Calculated properties

With HSE06, we obtain for Li2CdSiS2Se2 (Pc) a median energy of the optical transitions of 7.396 eV.

With r2SCAN, we obtain for Na2HgSiSSe3 (Cm) a median energy of the optical transitions of 5.395 eV.

With PBEsol, we obtain for Zn8S5Se2Te (P3m1) (biaxial ε∥ = -1.5%, (0001) plane) a median energy of the optical transitions of 5.537 eV, an energy relative to the unstrained cell of 4.814 meV/atom and a mean in-plane stress, positive in tension of -2.226 GPa.

With MGGAC, we obtain for AgNCO (Pm) a median energy of the optical transitions of 6.121 eV.

Calculations on Sc2CdGeO5 (P3m1) (in the Sc2ZnGeO5 lattice) with r2SCAN+rVV10 yield a median energy of the optical transitions of 6.486 eV.

Calculations on InAl4BP6 (Cm) with PBEsol yield a median energy of the optical transitions of 4.535 eV.

With r2SCAN, we obtain for ilmenite-type calcium stannate (shear strain of +1.5% between the [1-100] and [11-20] directions) a median energy of the optical transitions of 9.592 eV, an energy relative to the unstrained cell of 0.597 meV/atom and a shear stress of 0.948 GPa.

With rVV10, we obtain for C4O6 (P2_1/c) a median energy of the optical transitions of 9.381 eV.

With PBEsol, we obtain for the magnesium mercury selenide Mg4HgSe5 (R-3m) a median energy of the optical transitions of 4.619 eV.

With v2-sregTM, we obtain for the cadmium mercury sulfide Cd3HgS4 (Amm2) (biaxial ε∥ = +0.75%, (010) plane) a median energy of the optical transitions of 5.133 eV.

Calculations on Sr2CaAsPO8 (R3m) with mBEEF yield a median energy of the optical transitions of 11.71 eV.

With PBEsol, we obtain for the barium strontium oxide BaSrO4 (C2/m) (at 8 gigapascals) a median energy of the optical transitions of 9.795 eV.

With HLE17, we obtain for LaYO3 (Pm-3m) a median energy of the optical transitions of 2.615 eV.

Calculations on the lead mercury zinc selenide PbHg2Zn3Se6 (Pmm2) (in the CdHg2Zn3Se6 lattice) with PBEsol yield a median energy of the optical transitions of 3.956 eV.

With r2SCAN, we obtain for rhombohedral silver bismuth selenide (at 1.5 gigapascals) a median energy of the optical transitions of 2.619 eV.

With TASK, we obtain for magnesium boron nitride (P4/mmm) a median energy of the optical transitions of 9.247 eV.

With HSE06+BSE, we obtain for zinc-blende MgSe (F-43m) (-3% biaxial strain in the (001) plane) a median energy of the optical transitions of 5.383 eV.

Calculations on Hg3ZnS2Se2 (Cmm2) with r2SCAN yield a median energy of the optical transitions of 3.258 eV.

Calculations on lithium metaarsenite (P4/nmm) with HSE06+BSE yield a median energy of the optical transitions of 3.519 eV.

With r2SCAN, we obtain for LiMnO4 (Cmcm) a median energy of the optical transitions of 4.263 eV.

With HSE06+BSE, we obtain for CsICl6 (R-3) (ε_biax = -4.5% in the (0001) plane, all other strains zero) a median energy of the optical transitions of 7.449 eV.

With LDA, we obtain for the gold gallium selenide AuGaSe2 (P4_2/m) (remark: doubtful: it relaxed to a cell whose proportions differ from the given one's by over 8%) a median energy of the optical transitions of 4.668 eV.

With G0W0+BSE, we obtain for LiCuBi2O2S2 (P-4m2) a median energy of the optical transitions of 4.465 eV.

With PBEsol, we obtain for beta-silver aluminate (+0.5% [010] uniaxial strain) a median energy of the optical transitions of 6.957 eV, an energy relative to the unstrained cell of 0.086 meV/atom and a uniaxial stress, positive in tension of 0.481 GPa.